Computed values

crystal  space group  case  experiment  theory  remark  result
RhIn2  Pnma  -  -  PET-OMat-S (machine-learned potential)  doubtful: it relaxed to a cell whose proportions differ from the given one's by over 8%  Voigt–Reuss–Hill shear modulus 32.33 GPa; polycrystalline Young's modulus (Hill) 85.84 GPa; relative energy vs. the Fm-3m polymorph -6.70 meV atom⁻¹; polycrystalline Poisson's ratio ν (Hill average) 0.328; longitudinal wave velocity of the polycrystalline aggregate 3.708 km/s; v<sub>t</sub> (polycrystal) 1.877 km/s
SnGe3Si10  R3m  -  -  PET-OMat-S (machine-learned potential)  -  cell volume per atom 22 Å^3/atom
As<sub>10</sub>Fe<sub>4</sub>O<sub>22</sub>Pb  P-1  (001) biaxial strain, ε<sub>∥</sub> = +1%, ε<sub>⊥</sub> = 0  -  DFT (LDA)  not the ground state  maximum site-projected spin moment 4.137 μB
Ba<sub>3</sub>Bi<sub>2</sub>Li<sub>2</sub>NaSb  Cm  -  -  vdW-DF  -  hole effective mass m<sub>h</sub>* harmonically averaged over directions 0.190 m₀
Cu<sub>4</sub>ReSeTe<sub>3</sub>  Cm  in the Cu<sub>4</sub>MnTe<sub>3</sub>Se lattice  -  SOGGA11  -  N(E) within ~0.2 eV of E<sub>F</sub> 0.943 states/eV per atom; maximum site-projected spin moment 0.000 μB
NbO<sub>3</sub>Pb  Pm-3m  in the PbTiO<sub>3</sub> lattice  -  DFT-PBEsol  -  N(E) within ~0.2 eV of E<sub>F</sub> 0.361 states/eV per atom
SmFe2C2  I4/mmm  +3% biaxial strain in the (100) plane  -  optB86b-vdW+U+SOC  -  total magnetic moment per atom 1.1 Bohr magnetons per atom
As<sub>4</sub>CdSi<sub>2</sub>Zn  I-4  -  -  PBEsol+D3(BJ)  -  calculated minimum direct band gap 0.821 eV
Ga<sub>3</sub>TiW<sub>2</sub>  Cmmm  -  -  DFT-HSE06  -  lowest zone-center optical phonon frequency (negative if imaginary) -32.77 1/cm
SnU  R-3m  -  -  DFT-PBEsol  -  cell volume per atom 23 Å^3/atom
Se<sub>4</sub>V<sub>5</sub>  I4/m  -  -  DFT-PBEsol  -  cell volume per atom 15 Å^3/atom
BaBiHgK  F-43m  -  -  optB88-vdW  -  effective mass of electrons 0.17 m₀
PbTe<sub>4</sub>Zn<sub>3</sub>  I-42m  -  -  PET-OMAD-S+D3(BJ) (machine-learned potential)  -  c<sub>11</sub> 52.76 GPa; c<sub>12</sub> 37.67 GPa; c<sub>13</sub> 36.90 GPa; c<sub>33</sub> 52.00 GPa; c<sub>44</sub> -7.25 GPa
Ag12In3Au  Im-3m  -  -  DFT (LDA)  -  N(E) within ~0.4 eV of E<sub>F</sub> 0.283 states/eV per atom
dhcp Pd  P6<sub>3</sub>/mmc  -  Pd (phase not stated): Debye temperature = 274 K (mostly from low-temperature calorimetry)  DFT-PBEsol  -  Debye characteristic temperature from elastic data 276.5 K
GeNiRu<sub>3</sub>Si<sub>2</sub>Zr<sub>2</sub>  Amm2  -  -  WC  -  N(E) within ~0.2 eV of E<sub>F</sub> 0.641 states/eV per atom